First-principles data

With r2SCAN (VASP), we obtain for interstitial lithium atom at an I₂-type stacking fault on (0001) in CdSe (P6<sub>3</sub>mc, No. 186) (q = +1) a lithium Bader net charge at the most energetically favourable site within the fault of 0.9 e, a distance from Li to its nearest Se neighbour at the most energetically favourable site in the fault of 2.598 Å, a Bader charge on Li in the bulk-like region far from the fault of 0.9 e and a smallest lithium–selenium separation well away from the fault of 2.612 Å.